Compound, Symmetry, System, Theory, Remark, Result
amorphous InGaZnO4 of low density (5.24 g/cm³), -, "O atom (bonded to 1 In, 1 Ga and 1 Zn; 3.73 Å from the defect) at interstitial H (charge +1; as a hydroxyl; nearest metals Zn at 2.5 Å, Zn at 2.6 Å, Ga at 3.3 Å, Zn at 3.4 Å and In at 3.4 Å)", LAK on r2SCAN geometries, such values missed their lab check; a learned potential made the glass; includes a lasting rearrangement of the glass, quadrupole coupling C_Q of ¹⁷O 4.94 MHz
Nb(SH)₄ + SH dissociation channel of the isolated Nb(SH)₅ molecule, -, -, CCSD(T)//ωB97X-D3(BJ), not checked against measurements, bond dissociation energy at 0 K 2.08 eV
CCO* → C2* + O* on Rh(100), -, -, optB88-vdW//rev-vdW-DF2, not checked against measurements, reaction energy (each species adsorbed separately) 1.02 eV
cubic BP, -, Ca replacing B, DD-RSH-CAM, not converged with the cell's size; this method missed its lab check, transition level above valence band (+1/0) 0.89 eV; transition level below conduction band (+1/0) 1.06 eV
α-cristobalite SiO₂(101) surface with 4.9 single silanol groups per nm², -, "C atom (in C10H16, which has no bond to the surface; bonded to 3 H and C; one of 5 alike) of reacted Sr(C5Me5)2 (split into C10H15Sr (on O) and C10H16 (with H from the slab, with no bond to the surface)), adsorption density 0.61 nm⁻²", r2SCAN ΔSCF on r2SCAN+rVV10 geometries, "its lab check passed, but had no case like this; other products may be lower", "core-level C 1s binding energy (from the vacuum level of the adsorbate-free surface, calibrated to one measured line) 290.26 eV"
Mo_Ni defect at the Σ9 (221)[1-10] symmetric tilt GB in CsCl-type NiAl, -, 4.06 solutes per nm² of boundary, r2SCAN, a lower structure may exist, "shortest Mo-Ni distance 2.55 Å; shortest Mo-Al distance 2.59 Å; Bader charge of the Mo solute -1.65 e; expansion normal to the boundary, relative to the clean one 0.20 Å"
"Cl-exchanged β-Si₃N₄(0001) (6.0 NH₂ and 6.0 NH per nm², 6.0 NH₂→Cl exchanges per nm²)", -, "one impact of a neutral 25 eV Ar atom, θ = 0°, impact point 0.1 Å from the uppermost Si atom, impact parameter 1.00 Å to an Cl at +1.7 Å and 0.10 Å to an Si at −0.1 Å relative to the top, Ts = 0 K", r2SCAN molecular dynamics, "one trajectory, not a mean", "kinetic energy of the atoms that stay (at the run's end, after 442 fs) 3.42 eV; gain in potential energy (at the run's end, after 442 fs) 3.88 eV; energy carried off by the damping that stands for the surrounding solid (at the run's end, after 442 fs) 14.90 eV"
Si₃N₄ on polar GaN surfaces, -, "N vacancy (charge +1; 5.3 Å into the amorphous Si3N4 from the interface at the N face (000-1) of GaN; nearest its centre are Si at 1.4 Å, Si at 2.0 Å and N at 2.3 Å) in a stack", PBEsol on HSE06 geometries, atoms' shifts narrowly missed their lab check; one small model of the interface; includes a wider rearrangement of the stack; atoms move off their sites; a bond of the stack has broken, "initial-state N 1s binding-energy shift caused by the defect (one atom 2.9 Å from the defect's centre, the 3rd highest in value of 3 sorts there) -0.10 eV; initial-state N 1s binding-energy shift caused by the defect (one atom 2.9 Å from the defect's centre, the 2nd highest in value of 3 sorts there) 0.31 eV; initial-state N 1s binding-energy shift caused by the defect (one atom 2.9 Å from the defect's centre, the highest in value of 3 sorts there) 0.51 eV; initial-state Si 2p binding-energy shift caused by the defect (one atom 3.0 Å from the defect's centre, the lower in value of 2 sorts there) -0.22 eV; initial-state Si 2p binding-energy shift caused by the defect (one atom 3.0 Å from the defect's centre, the higher in value of 2 sorts there) 0.19 eV; initial-state N 1s binding-energy shift caused by the defect (one atom 3.1 Å from the defect's centre, the lower in value of 2 sorts there) -0.23 eV"
a single Hf adatom on Pt(100), -, -, RPBE, the same calculation in r2SCAN+rVV10 missed its lab check on metal adatoms, adsorption energy from the free atom (negative if bound) -8.557 eV
cubic In₂O₃, -, "complex of N replacing O and Hf replacing In, charge 0, on the In site with 6 O at 2.13 to 2.23 Å, atom: N with 1 Hf at 2.07 Å and 3 In at 2.13 to 2.20 Å, part of the defect", r2SCAN, -, Bader charge of N (ground state) -1.57 e
decomposition of SiH₃CH₃* to SiH₂CH₃* + H* over silicon-terminated CoSi₂(111) with preadsorbed cobalt (5.4 atoms/nm²), -, in-plane cell area 1.12 nm², harmonic transition-state theory on RPBE//rev-vdW-DF2, an adsorbed state may be short-lived; it may split as it lands; the saddle has no imaginary mode on a rigid slab, log10 of the forward rate constant in s⁻¹ (200 °C) 12.5; log10 of the forward rate constant in s⁻¹ (300 °C) 12.5; log10 of the forward rate constant in s⁻¹ (400 °C) 12.6
TaC, Fm-3m, Be on C's site, r2SCAN, -, Bader charge of Be 0.11 e; magnetic moment of Be 0 μB; relaxation volume 3.6 Å³; shortest Be-Ta distance 2.30 Å
amorphous In-Zn oxide (In:Zn = 2:1), -, "In atom (neighbours O at 2.06, 2.06, 2.19 and 2.20 Å; nearest metal Zn at 2.73 Å; 1.78 Å from the defect) with the most spin in its sphere at an O vacancy with one H 2.6 Å away (charge 0; as H on metal; the missing O was bonded to 3 In and 1 Zn; the metals nearest to the vacant site are In at 1.8 Å, Zn at 1.9 Å, In at 2.2 Å, In at 2.7 Å and In at 3.4 Å)", r2SCAN, not checked against measurements; a learned potential made the glass; the structure isn't a minimum in HSE06; it may ionize in a larger cell; this method's Ga and In couplings were 30 to 70% too small in two measured radicals; the isotropic part lacks core polarization; this form is never the stable one in HSE06, isotropic ¹¹⁵In hyperfine coupling 1736 MHz; principal ¹¹⁵In hyperfine value (smallest in size) 1646 MHz; principal ¹¹⁵In hyperfine value (middle in size) 1650 MHz; principal ¹¹⁵In hyperfine value (largest in size) 1913 MHz
SiH₃ adsorbed on Mo(321) with a precoverage of 3.0 (CH₃)₃CN nm⁻², -, in-plane cell area 1.67 nm², rev-vdW-DF2, the layer has a lower arrangement that the search missed; the search may have missed a lower arrangement of the layer, net Bader charge on the adsorbate -0.65 e; work function change on adsorption 0.05 eV; highest harmonic wavenumber of the adsorbate 2070 cm-1
amorphous In-Zn mixed oxide with a molar In-to-Zn ratio of 5:1, -, "O atom (neighbours In at 2.10 Å (which has 5 O), In at 2.16 Å (6 O), In at 2.23 Å (6 O), In at 2.38 Å (6 O)), quenched sample #7, defects: none, rearranged to lower energy, broadening: 1 eV, energy calibration: measured ZnO peak", r2SCAN with a full core hole, not checked against measurements; a learned potential made the glass, peak cross-section of the O K-edge absorption (1st of 3 peaks) 0.96 Mb; peak cross-section of the O K-edge absorption (2nd of 3 peaks) 0.90 Mb; peak cross-section of the O K-edge absorption (3rd of 3 peaks) 0.54 Mb
Hf atom occupying the N lattice site of a freestanding h-BN single layer, -, -, HSE06, the same atoms are lower as another defect; the conduction band edge is a weakly bound state; such values missed their lab check, transition level below conduction band (+1/0) 4.28 eV; transition level below conduction band (0/-1) 1.73 eV
"initially bare TiN(100), after 5.6 exchanges per nm² of N for O", -, "one impact of a neutral 25 eV Ar atom, normal incidence, impact line 1.02 Å from a top O atom and 1.35 Å from a Ti atom 0.2 Å below the top, slab at 0 K", r2SCAN+rVV10 on r2SCAN geometries, "not checked against measurements; one trajectory, not a mean", "lasting energy change (of the relaxed slab and whatever left it, at rest, over the untouched slab and the free projectile) 1.89 eV"
"SiGe:Zn (F-43m, [Zn] = 1.5×10²¹ cm⁻³, 6.25% of the Si sublattice)", -, "atomically ordered alloy, neutral dopants on a regular lattice, r2SCAN cell of the dopant-free crystal, SOC off", LAK on r2SCAN geometries, "the same calculation in HSE06 missed its lab check; the band is ill-defined at some k-points; the mass is rough, as the band is strongly mixed", optical effective mass of the holes 0.420 m_e; unscreened plasma energy 3.10 eV
zinc blende Al0.67Sc0.33N with Ca on 2.08% of the cation sites and Ti on 2.08% of the cation sites, -, "stress-free, one quasi-random Al30Sc16TiCaN48 cell", r2SCAN+rVV10, not checked against measurements, energy relative to the wurtzite phase 118.7 meV per formula unit
GaN, -, "complex of Sn replacing Ga and Mn replacing Ga, charge 0, spin 5/2, about C1 symmetry, nucleus: Mn with 4 N at 2.05 to 2.09 Å, part of the defect and with the most spin", HSE06, -, net spin on the atom (in its Voronoi cell) 4.559 electrons; net s spin on the atom (in its PAW sphere) 0.028 electrons; net p spin on the atom (in its PAW sphere) 0.072 electrons; net d spin on the atom (in its PAW sphere) 4.294 electrons
homogeneous gas-phase step Sc(N(CH₃)₂)3 + H ⟶ H₂ + Sc(CH₃NCH₂)(N(CH₃)₂)2, -, -, transition-state theory with Eckart tunneling on r2SCAN-D4//ωB97X-D3(BJ), "not checked against measurements; in ωB97M-V at 300 °C it's limited by collisions, so only an upper bound; overstated, as the saddle lies below the reactants", "log10 of the rate constant in cm³ molecule⁻¹ s⁻¹ (100 °C, high-pressure limit) -8.7; log10 of the rate constant in cm³ molecule⁻¹ s⁻¹ (200 °C, high-pressure limit) -8.6; log10 of the rate constant in cm³ molecule⁻¹ s⁻¹ (300 °C, high-pressure limit) -8.6; log10 of the rate constant in cm³ molecule⁻¹ s⁻¹ (400 °C, high-pressure limit) -8.5"
"hydroxylated monoclinic HfO2(-111), with 2.3 terminal OH, 2.3 bridging OH and 2.3 H2O per nm²", -, "one impact of a neutral 50 eV Ar atom, incident along the normal, aimed at a point 0.1 Å from the highest Hf atom, on a line that passes 1.78 Å from O 1.0 Å below the top and 0.10 Å from Hf 2.1 Å below the top, slab at 0 K", r2SCAN molecular dynamics, "not checked against measurements; the pseudopotentials make the closest collision's repulsion too high; the total energy wasn't well conserved; one trajectory, not a mean", kinetic energy of the reflected Ar 21.24 eV; share of its energy that the reflected Ar keeps 42.5 %
(10-10) surface of LaCl₃, -, "reaction La* + 3 Cl* + 3 H(Me2amd)(g) → La vacancy + La(Me2amd)3(g) + 3 HCl(g) (Me2amd = N,N'-dimethylacetamidinate) at a top La atom (originally bonded to 8 Cl), surface area of 1.96 nm² per cell", RPBE//r2SCAN+rVV10, r2SCAN+rVV10 missed its lab check on which materials etch, overall reaction energy per atom removed 4.23 eV
tetragonal PbTiO₃, -, Ag replacing Pb, r2SCAN with HSE06 band edges, this method missed its lab check, highest stable charge 1 e; lowest stable charge -1 e
Bi-for-Ni substitution in amorphous Ni₅₀Zr₅₀, -, averaged over sites, RPBE on r2SCAN geometries, not checked against measurements; a learned potential made the glass; only 1 site gave a value; sites were chosen for an easy hop of the host's atom, binding energy to a neighbouring Ni vacancy (positive if they attract) 0.22 eV; barrier to hop into a neighbouring Ni vacancy 0.36 eV
ordered Hf₀.₅Zr₀.₅O₂, "Pc, No. 7", "Mn replacing Hf, polar orthorhombic phase, Hf and Zr in alternate (001) planes, charge +1, spin 2, about C1 symmetry, nucleus: Hf with 7 O at 2.02 to 2.35 Å, 3.32 Å from the atom with the most spin", HSE06, hardly checked against measurements for such a metal; a state with opposed spins is lower; the ground state is unsure; the isotropic part lacks core polarization, principal ¹⁷⁷Hf hyperfine value (smallest in size) 2.32 MHz; principal ¹⁷⁷Hf hyperfine value (middle in size) 2.48 MHz; principal ¹⁷⁷Hf hyperfine value (largest in size) 3.19 MHz
amorphous WO3, -, "one He atom, at one cell's bottleneck, centred 3.65 Å from the nearest atom of the undisturbed glass, closest contact He to O 3.64 Å", PBE0-D3(BJ) on r2SCAN+rVV10 geometries, "not checked against measurements; a learned potential made the glass; its cells are open ones, with large voids; the top is approximate, as no saddle converged", "barrier to permeation (highest point of the easiest path through the glass, relative to the free gas) -0.02 eV"
cubic C, "Fd-3m, No. 227", "substitutional N, net spin moment: 1 μB for charge 0, 0 μB for charge -1", HSE06, -, transition level above valence band (0/-1) 4.59 eV; transition level below conduction band (0/-1) 0.70 eV
"initially bare Ge(100), with buckled dimers (p(2×2)), then modified (added Cl: 3.1 per nm²)", -, "recoil ejection of GeCl from the surface, kick along the outward normal to the group GeCl as a whole, which has 3 Ge-Ge bonds to the surface and whose Ge lies 2.03 Å below the highest atom, 1.28 nm² cell at 0 K", PBEsol on r2SCAN geometries, the same calculation in r2SCAN missed its lab check on differences between elements' cohesive energies, frozen-atom removal energy (to take neutral GeCl far away with every atom frozen) 4.58 eV
amorphous NbN with one added K atom, -, "starting positions at the largest voids, after relaxation, mean over sites", PBEsol on r2SCAN geometries, not checked against measurements; a learned potential made the glass; the glass settled further at some sites, solution energy (against bulk K) 2.05 eV
C/Ag(110) (single adatom), -, -, r2SCAN+rVV10, "this method missed its lab check on barriers; the adatom is metastable, as it's lower once it enters or rearranges the surface", hopping diffusion barrier in the easiest direction 0.215 eV
the reaction NiO(tmeda)* → Ni(tmeda)* + O* on Ni(111), -, tmeda: tetramethylethylenediamine, rev-vdW-DF2, this method puts whole depositions too far uphill, reaction energy (each species adsorbed separately) 0.05 eV